Simulation summary

compound & symmetry & case & theory & remark & result & expt. \\
\hline
CuPt-ordered InGaP2 & R3m & - & mBJ & - & hole conductivity effective mass (directional harmonic mean) 0.272 m_0 & - \\
Cd2Zn3S4Te & #160 & - & LDA & - & theoretical bandgap 0.00 eV & - \\
ordered NiGe0.5Si0.5 & #26 & - & LDA & - & electronic DOS in a window of about ±0.2 eV centered on the Fermi energy 0.304 states/eV per atom & - \\
In4ScAlN6 & #156 & at 5 GPa & PBEsol & - & lowest zone-center optical phonon frequency (negative if imaginary) 46.75 cm-1 & - \\
Ti2NbN3 & #164 & - & AM05 & - & electronic DOS in a window of about ±0.2 eV centered on the Fermi energy 0.459 states/eV per atom & - \\
Ga2NI & P3m1 & - & PBE & - & electronic DOS in a window of about ±0.4 eV centered on the Fermi energy 0.301 states/eV per atom & - \\
Si2CGe & #31 & +0.75% biaxial strain in the (001) plane & TPSS & - & electronic DOS in a window of about ±0.2 eV centered on the Fermi energy 0.112 states/eV per atom; strain energy per atom 1.014 meV atom⁻¹; average in-plane stress (tensile positive) 1.551 GPa & - \\
CaLaAl2O6 & #225 & - & PBE & - & incompressibility 175 GPa & - \\
MnP-type palladium monosilicide & #62 & - & AM05 & - & theoretical bandgap 0.00 eV & band gap 0 eV (B31, a metal, no gap) \\
h-magnesia & #194 & - & GW (G₀W₀@PBE) & - & theoretical minimum vertical band gap 5.515 eV & MgO (rocksalt, Fm-3m): band gap 7.77 eV (300 K) \\
ScLaInAlO6 & R3 & - & LDA & - & cell volume per atom 11.4 Å³ per atom & - \\
WMoS2Se2 & #187 & -1% uniaxial strain along [1-100] & LDA & - & hole conductivity effective mass (directional harmonic mean) 0.732 m_0; strain energy per atom 1.248 meV atom⁻¹; uniaxial tensile stress (negative in compression) -2.253 GPa & - \\
C14 HfFe2 & - & +1.5% uniaxial strain along [0001] & PBE & - & magnetic moment 1.02 μ_B/atom & unstrained HfFe2 (MgCu2 type, Fd-3m): saturation moment per atom 0.973 μB \\
Pb2ZrTiO6 (PZT 50/50) & #160 & - & r2SCAN & doubtful: the cell is unstable against strain in DFT & Voigt–Reuss–Hill shear modulus 32.90 GPa; Young's modulus E in the Hill approximation 91.05 GPa; second-order elastic constant C11 240.2 GPa; second-order elastic constant C12 110.7 GPa; second-order elastic constant C13 71.05 GPa; second-order elastic constant C33 201.2 GPa & PbZr0.5Ti0.5O3 (alloy): shear modulus 30 GPa (ceramic, sample possibly porous) \\
AuIn3 & #223 & on the lattice of AuTl3 & PBE & - & theoretical bandgap 0.00 eV & - \\
FePtNi & #156 & - & PW91 & - & magnetic moment 1.25 μ_B/atom & - \\
ordered Cd0.5Zn0.5Te & #156 & - & PBE & - & E_f -0.45 eV/atom & - \\
Ti5VO10 & #38 & +1% biaxial strain in the (001) plane & PBEsol & - & magnetic moment 0.28 μ_B/atom & - \\
TaSnSe4 & - & sheet & LDA & - & lattice constant a 3.558 Å; lattice parameter b 6.719 Å; mean nearest-neighbour distance 2.593 Å; vertical distance between the top and bottom atoms 3.113 Å & - \\
Ag2GaFeTe4 & #82 & - & LDA & - & electronic DOS in a window of about ±0.2 eV centered on the Fermi energy 0.682 states/eV per atom; spin polarization near the Fermi level -13.99 %; max. atomic spin moment ms 2.540 μB & - \\
LaSiGeNbO8 & #119 & - & r2SCAN & - & hole conductivity effective mass (directional harmonic mean) 1.246 m_0 & - \\
TaWTi6C8 & #10 & -0.75% uniaxial strain along [010] & PBEsol & - & longest C bond length in the first coordination shell 2.187 Å; mean lateral strain ε_lat 0.163 % & - \\
ScInAl2N4 & #156 & at 3 GPa & r2SCAN & - & cell volume per atom 12.4 Å³ per atom & - \\
Zn3InGaO6 & #160 & at 6 GPa & PBEsol & - & hole conductivity effective mass (directional harmonic mean) 0.950 m_0 & - \\